Gd7LuO12 (I212121) | r2SCAN and HSE06 | wavenumber of the most intense infrared band: 263 cm⁻¹ | integrated intensity of the strongest infrared absorption band: 2380 km/mol | IR intensity summed over all modes: 16361 km/mol | highest polar longitudinal optical phonon frequency: 600 cm⁻¹
LiGaBr3 (P21/m) | r2SCAN+rVV10 | phonon cutoff frequency: 317 cm⁻¹ | maximum longitudinal phonon frequency at the Gamma point: 317 cm⁻¹ | mean phonon frequency: 136 cm⁻¹ | θD (from mean phonon frequency): 262 K | width of the largest phonon bandgap: 8 cm⁻¹ | ZPE: 25.4 meV atom⁻¹
AuLa₃O₆ (P2/m, No. 10), n-type carriers | HSE06 + SOC | maximum S²σ/τ at 300 K: 6.5 ×10¹⁰ W/(m K² s) | maximum S²σ/τ at 600 K: 16 ×10¹⁰ W/(m K² s) | maximum S²σ/τ at 900 K: 25 ×10¹⁰ W/(m K² s)
Al₂GeN₄Zn (I4̄2m, No. 121), at 300 K | r²SCAN | κL: 79 W/mK | kL (no isotope scattering): 87 W/mK | κL at 100 nm grain size: 24 W/mK | thermal diffusivity due to phonons: 32 mm²/s | CV per unit volume: 2.49 MJ/(m³ K) | anharmonic phonon linewidth as a percentage of phonon frequency (weighted by heat capacity): 0.43
MnScInS4 (Imma) | r²SCAN | first moment of the normalized manganese partial phonon density of states: 131 cm⁻¹ | first moment of the normalized scandium partial phonon density of states: 201 cm⁻¹ | first moment of the normalized indium partial phonon density of states: 124 cm⁻¹ | first moment of the normalized sulfur partial phonon density of states: 234 cm⁻¹
AuCu₂S₄Sb (I4̄2m, No. 121) | r2SCAN + SOC (remark: The undoped crystal's own electrons and holes change the coefficient by 10 μV/K or more up to 10²⁰ per cm³ at 300 K, up to 10²⁰ at 600 K and up to 10²¹ at 900 K, and the second set's often at heavier doping and lower temperature too. Those values hang on the overlap, and on giving electrons and holes the same relaxation time. r2SCAN can close a real gap. HSE06 gives these bands a gap of 0.34 eV) | undoped electrical conductivity over relaxation time at 300 K: 4.0 ×10¹⁸ per Ω m s | undoped electrical conductivity over relaxation time at 600 K: 8.2 ×10¹⁸ per Ω m s | undoped electrical conductivity over relaxation time at 900 K: 14 ×10¹⁸ per Ω m s
Ba₂Mn₂OSb₂ (P6₃/mmc, No. 194), at 600 K | r2SCAN+rVV10 | median MFP of heat-carrying phonons: 14 nm | κ-weighted median phonon speed: 1.8 km s⁻¹ | median τ of heat-carrying phonons: 8.0 ps
La₂O₄Pt (Cmce, No. 64), n-type carriers | r2SCAN + SOC (remark: The undoped crystal's own electrons and holes change the coefficient by 10 μV/K or more up to 10¹⁸ per cm³ at 600 K and up to 10¹⁹ at 900 K, and the second set's often at heavier doping and lower temperature too. Those values hang on the gap, and on giving electrons and holes the same relaxation time. r2SCAN usually makes a gap too narrow. HSE06 gives these bands a gap of 1.76 eV) | maximum S²σ/τ at 300 K: 13 ×10¹⁰ W/(m K² s) | maximum S²σ/τ at 600 K: 25 ×10¹⁰ W/(m K² s) | maximum S²σ/τ at 900 K: 37 ×10¹⁰ W/(m K² s)
AlAsCaO (P6₃mc, No. 186) | r²SCAN | Ca root mean square displacement (1D RMSD) at 0 K: 0.051 angstrom | Al root mean square displacement (1D RMSD) at 0 K: 0.049 angstrom | As root mean square displacement (1D RMSD) at 0 K: 0.041 angstrom | O root mean square displacement (1D RMSD) at 0 K: 0.059 angstrom
Sr3SiO5 (P4/ncc) | r²SCAN | root-mean-square displacement of strontium along the c axis at 298 K: 0.086 angstrom | root-mean-square displacement of strontium perpendicular to the c axis at 298 K: 0.087 angstrom | root-mean-square displacement of silicon along the c axis at 298 K: 0.062 angstrom | root-mean-square displacement of silicon perpendicular to the c axis at 298 K: 0.073 angstrom | root-mean-square displacement of oxygen along the c axis at 298 K: 0.101 angstrom | root-mean-square displacement of oxygen perpendicular to the c axis at 298 K: 0.105 angstrom
HfO₄Zr (P2₁, No. 4), at 300 K | r²SCAN | phonon thermal conductivity along the a axis: 8.5 W/mK | b-axis lattice thermal conductivity: 10 W/mK | c-axis phonon thermal conductivity kph: 7.8 W/mK
yavapaiite-type BaGeO₈P₂ | r²SCAN | u_rms(P) along a at 298 K: 0.065 angstrom | root-mean-square displacement of phosphorus atoms along b at 298 K: 0.060 angstrom | root-mean-square displacement of phosphorus along the c axis at 298 K: 0.066 angstrom | u_rms(O) along a at 298 K: 0.091 angstrom | root-mean-square displacement of oxygen atoms along b at 298 K: 0.091 angstrom | root-mean-square displacement of oxygen along the c axis at 298 K: 0.088 angstrom